Calculated properties

Crystal, Space group, Case, Theory, Remark, Result
monoclinic ZrO2, P21/c, "C on O's site next to Hf on Zr's site, charge +1, spin 1/2, on the O site with 3 Zr at a mean 2.09 Å, about C1 symmetry, nucleus: Zr with 7 O at 2.04 to 2.29 Å, 3.15 Å from the atom with the most spin", PBEsol on HSE06 geometries, -, e²qQ/h (⁹¹Zr) -27.0 MHz; net spin within the atom's Voronoi cell 0.015 electrons
hydroxylated wurtzite ZnO(0001) (5.6 bridging OH/nm²), -, "surface Zn atom (bonded to 3 O, and to N of the adsorbate; 1.1 Å below the adsorbate-free surface's top heavy atom; one of 2 alike) beside the adsorbed product of the step O-H* + ZrCp(NMe2)3 → O-Zr(C5H5)(NMe2)2* + HNMe2, at a coverage of 0.92/nm²", r2SCAN ΔSCF on r2SCAN+rVV10 geometries, "its lab check passed, but had no case like this; the slab has an unscreened polarization field; the product may have lower forms", final-state component of the Zn 2p3/2 CLS (referenced to the substrate line) -0.06 eV
F-doped 2H-WSe2 (P63/mmc) with 2.08% of Se sites substituted (6.7×10²⁰ cm⁻³), -, "3D bulk layered phase, charge-neutral ordered dopants, undoped r2SCAN+rVV10 cell, dopant site with only a mirror plane (m), no spin-orbit", TASK on r2SCAN+rVV10 geometries, "not checked against measurements; another form is close in energy, and other methods may prefer it", "VBM energy of the doped crystal relative to the pristine VBM, after alignment at the host cores -0.006 eV; spectral weight P_Km(k) of the valence band edge state 98 %; percentage contribution of fluorine to the valence band maximum (VBM) 0.2 %; E_v(minority spin) − E_v(majority spin) 0.022 eV; CBM shift upon doping, with host-core alignment 0.009 eV; band-unfolding weight of the CBM state 92 %"
"thermal ALD of NiSi on Ni/Si-terminated NiSi(111) from Ni(iPr-amd)2, then Si2Cl6, then H2", -, "doses: 10 Pa for 2 s then 100 Pa for 10 s then 100 Pa for 10 s, with 5 s purges, iPr-amd: N,N'-diisopropylacetamidinate", a mean-field microkinetic model on rev-vdW-DF2 (worse than guessing on published processes), "this model missed its lab check; growth from the precursor alone may be false; the precursor already loosens a ligand as it lands; the model has no sink for the precursor's carbon, so any that stays limits growth; no growth of NiSi, with solid C favoured; that may be false, as this functional puts deposition too far uphill", net Si gain per ALD cycle at a substrate temperature of 100 °C 0.00 atoms/nm²; net Si gain per ALD cycle at a substrate temperature of 200 °C 0.0068 atoms/nm²; net Ni gain per ALD cycle at a substrate temperature of 300 °C 0.030 atoms/nm²; net Si gain per ALD cycle at a substrate temperature of 300 °C 0.012 atoms/nm²
a-GaZnO (Ga:Zn = 5:1), -, "Ga atom (bonded to 4 O at 1.81 to 1.88 Å) (the 2nd highest in coupling of 3 such), pristine, quenched model 5", r2SCAN with semicore states, such values missed their lab check; a learned potential made the glass, gallium-71 quadrupolar coupling C_Q 18.3 MHz
bare Si0.5Ge0.5(001)-2×1, -, "band of the umbrella of SiH3 bonded to Si (one mode per cell) at the reacting site after the step Si2H6(g) → Si2H5* + H* (at the two atoms of one dimer (bare Si and bare Si)), supercell cross-section 2.5 nm²", PBEsol, "not checked against measurements; the product may have lower forms; rough, from few k-points", IR band intensity per simulation cell (sum over both field directions parallel to the surface) 490 km/mol
bare non-crystalline InGaZnO4, -, "C atom (bonded to O and Co; C-O 1.14 Å, C-Co 1.76 Å; one of 5 alike) of intact adsorbed dicobalt hexacarbonyl tert-butylacetylene, at a coverage of 0.86/nm²", HSE06 ΔSCF on r2SCAN+rVV10 geometries, "not checked against measurements; one small patch, and a learned potential made the glass; less sure, as electrons probably drifted into a level that the hole pulls down", "core-level C 1s binding-energy shift (relative to C bonded to O and Co in gaseous CCTBA, a mean over 6 such atoms) 0.13 eV"
amorphous-phase Al3O3N, -, "reaction Al-O + HBr → Al-Br + H-O of one molecule with one Al-O bond, at one 1.76 Å bond picked as typical, with the attacked Al bonded to 2 O and 2 N, and the leaving O to 3 Al at angles of 93° and 137° to the bond, at the transition state", r2SCAN+rVV10, a learned potential made the glass; other bonds change too; the attacked bond doesn't fully break, attacked-Al Bader charge 2.43 e; q_Bader(leaving O) -1.61 e; Bader charge of the molecule-derived Br -0.41 e; net atomic charge of the transferred H from Bader analysis 0.28 e
rock-salt PbSe, Fm-3m, Mo on Pb's site, DD-RSH-CAM, a further charge may be stable; this method missed its lab check, maximum stable charge state 1 e; q_min (lowest stable charge state) 0.00 e
cubic ordered In0.25Al0.75As, "P-43m, no. 215", "Be(In), ordered alloy, at the chemical-potential limit that minimizes the defect formation energy, μ_Be = -0.1 eV and μ_In = -0.47 eV referenced to the elements", r2SCAN with HSE06 band edges, not checked against measurements, defect formation energy of the +1 charge state for E_F at the valence band edge 1.72 eV; defect formation energy of the -1 charge state for E_F at the valence band edge 1.02 eV; formation energy for E_F in the middle of the band gap -0.06 eV
gas-phase reaction [ZnMeCl]2 → 2 ZnMeCl, -, -, a collision-limit estimate on ωB97M-V//PBE0-D3(BJ), not checked against measurements, log10 of the upper-bound first-order rate constant (s⁻¹) in the high-pressure limit at 200 °C 9.3; log10 of the upper-bound first-order rate constant (s⁻¹) in the high-pressure limit at 300 °C 10.6; log10 of the upper-bound first-order rate constant (s⁻¹) in the high-pressure limit at 400 °C 11.5
a-InGaO (In:Ga = 1:5), -, "O atom (neighbours Ga at 1.85 Å (which has 4 O), Ga at 1.86 Å (4 O), In at 2.16 Å (5 O)), defect-free quenched configuration #2, spectral broadening 1 eV, measured ZnO peak used as the energy calibration standard", LAK with a full core hole on r2SCAN geometries, not checked against measurements; a learned potential made the glass, O K-edge XAS peak cross-section (1st of 4 peaks) 1.17 Mb; oxygen K-edge photoabsorption cross section at peak 2 of 4 0.85 Mb; O K-edge NEXAFS cross section at the 3rd of 4 maxima 0.56 Mb; σ_abs at the 4th of 4 O K-edge maxima 0.36 Mb